Computed values

- V3Mo3Al2C4 (space group P3m1): PBEsol lowest optical phonon at the zone centre (negative if imaginary) 65.21 cm⁻¹, resistivity from phonons at 300 K (in the basal plane) 42.33 μΩ cm, resistivity from phonons at 300 K (along c) 325.2 μΩ cm, electron-phonon coupling constant λ 0.617, electrons' mean free path at 300 K 2.501 nm
- Na2AuBr (space group Fm-3m): r2SCAN lowest optical phonon at the zone centre (negative if imaginary) 63.71 cm⁻¹